DFT results

crystal  space group  method  volume [Å³ per atom]
HfSiC2  Cm  PBEsol  13